Within PBE, a thin film exposing the (111) face of rhodium (Rh) (approximately 9 Å thick, with Cu on the outermost Rh sites) is found to have a calculated energy band gap of 0.00 eV.

The (110) surface of HfSiO4 (I41/amd) (11.6 Å film) was studied in PW91 (remark: doubtful: it includes the strain energy of another functional's geometry), where its specific surface energy equals 1.20 J m-2.